DFT results

crystal & system & theory & remark & size of the quadrupole coupling C_Q of ¹¹⁵In (mean over 9 sites where that is In) [MHz] & size of the quadrupole coupling C_Q of ¹¹⁵In (lowest of 9 sites where that is In) [MHz] & size of the quadrupole coupling C_Q of ¹¹⁵In (highest of 9 sites where that is In) [MHz] & scatter (1σ) of the size of the quadrupole coupling C_Q of ¹¹⁵In (over 9 sites where that is In) [MHz] & size of the quadrupole coupling C_Q of ¹¹⁵In (mean over the 5 sites where it's bonded to 4 O and 1 H) [MHz] & size of the quadrupole coupling C_Q of ¹¹⁵In (mean over the 4 sites where it's bonded to 5 O and 1 H) [MHz] \\
\hline
low-density non-crystalline InGaZnO4 (mass density 5.53 g/cm³) & nearest metal to an H on metal at interstitial H (charge -1) & HSE06 on r2SCAN geometries & such values missed their lab check, which had only other elements; a learned potential made the glass; some sites include a lasting rearrangement of the glass; most sites probably have a lower form & 241 & 113 & 535 & 166 & 309 & 156 \\